Formula	System	Functional	d(O–W) [Å]	Vertical position with respect to the top non-H surface atom prior to adsorption [Å]
OH-terminated α-cristobalite SiO₂(101) bearing 4.9 single Si–OH groups per square nanometer	O atom (bonded to W; one of 2 alike) of intact adsorbed WO2Cl2, coverage 0.61 per nm²	r²SCAN+rVV10	1.69	3.3